Calculated properties

When HfZr2TiSe8 (P-42m) is calculated with PBEsol+U, the electron effective mass is 0.19 electron masses.
When PbAsO3 (Fm-3m) is calculated with PBEsol, the electron effective mass is 0.24 electron masses.
When Bi₂Sr₂O₄BrCl (Amm2) (-2.25% biaxial strain in the (001) plane, other dimensions held) is calculated with PBEsol (remark: doubtful), the electron effective mass is 0.66 electron masses.
We ran PBEsol on LiAgGa2S4 (I-42m) (+1.2% biaxial strain in the (001) plane) (remark: doubtful: the differences between the cells may be largely numerical noise or rounding) and found that its electron effective mass is 0.22 electron masses.